Computed values

Calculations on KSr2AsI2 (P-6m2) with WC yield a calculated VBM–CBM gap of 0.98 eV.
With GGA-PBEsol, we obtain for CaBi2O6 (P42/mnm) a calculated VBM–CBM gap of 0.00 eV.
With r²SCAN, we obtain for GaBNP (P-6m2) (+0.8% uniaxial strain along [11-20]) a calculated VBM–CBM gap of 0.44 eV.
Calculations on SiO2 (P6222) (-2% (0001) biaxial strain) with HSE06@PBE yield a calculated VBM–CBM gap of 7.39 eV. As measured, unstrained SiO2 (amorphous, fused silica) has a band gap of 9.0 eV (298 K).
With WC, we obtain for Ta2NbSi6 (C222) (+1% (001) biaxial strain) a calculated VBM–CBM gap of 0.00 eV.
Calculations on Au5Bi (R32) with PBE+D3 yield a calculated VBM–CBM gap of 0.00 eV.
Calculations on cubic CsPbCl3 (Pm-3m) with HSE06@PBE yield a calculated VBM–CBM gap of 2.91 eV.
Calculations on Cd2Zn3S3Se2 (R3m) (+3% uniaxial deformation along [0001]) with AM05+U yield a calculated VBM–CBM gap of 1.27 eV.